Compound	Case	Theory	Remark	Formation energy of a vacancy with respect to O2 at 0 K, without correction [eV]
(001)-oriented polar orthorhombic Hf0.5Zr0.5O2 (space group Pca2_1) between short-circuited (110)-oriented rhodium electrodes	8 cation planes thick, ordered alloy, fcc Rh strained to fit the film, abrupt single-domain model, polarization counted from cubic fluorite, polarized from bottom to top, with one O vacancy in the outermost layer at the top interface, one per 79 Å², neutral cell	PBEsol on r2SCAN+rVV10 geometries	not checked against measurements	3.69
(001)-oriented polar orthorhombic Hf0.5Zr0.5O2 (space group Pca2_1) between short-circuited (110)-oriented molybdenum electrodes	8 cation planes thick, ordered alloy, bcc Mo strained to fit the film, abrupt single-domain model, polarization counted from cubic fluorite, polarized from bottom to top, with one O vacancy between cation planes 7 and 8 from the bottom, on a site that is fourfold in the bulk, one per 79 Å², neutral cell	RPBE on r2SCAN+rVV10 geometries	not checked against measurements	5.05
ferroelectric o-phase (Pca21) Hf0.5Zr0.5O2 (001) layer between two grounded Ti-terminated TiN (111) contacts	8 cation planes thick, ordered alloy, rock-salt TiN strained to fit the film, abrupt single-domain model, polarization counted from cubic fluorite, polarized from bottom to top, with one O vacancy between cation planes 6 and 7 from the bottom, on a site that is threefold in the bulk, one per 79 Å², neutral cell	PBEsol on r2SCAN+rVV10 geometries	not checked against measurements; the film became distorted at an interface	6.02